At the PBE level, Nb2TaZrN4 (Pmm2) (-1.2% isotropic strain within the (001) plane) shows a density of states within about 0.2 eV of the Fermi level of 0.312 states/eV per atom. At the r2SCAN level, HgPb2Se2Te (Immm) (remark: doubtful) shows a density of states within about 0.2 eV of the Fermi level of 0.212 states/eV per atom.